formula  space group  system  theory  remark  calculated VBM–CBM gap [eV]
Ge$_{3}$La$_{2}$S$_{6}$  R3m  -  vdW-DF2  -  0.0
Mn$_{4}$Fe$_{2}$GeSi  P-4m2  at 4 GPa  HSE06  doubtful: it relaxed to a cell whose proportions differ from the given one's by over 8%  0.0
Ca$_{3}$BN$_{3}$  P4/mmm  -  r²SCAN0  -  2.3
Li2Mg2AsP  P-4m2  1 + 1 superlattice  HSE06  -  1.9
AgCu$_{7}$  P4/mmm  -  HSE12  -  0.0
MgHg$_{3}$S$_{2}$Te$_{2}$  Pm  +0.8% biaxial strain in the (001) plane  rVV10  -  0.0
TaWRu$_{4}$Pt$_{2}$  C2/m  -  HSE06  -  0.0
CdZnS2  Pmn21  on the lattice of CdZnSe2  optB88-vdW  -  1.0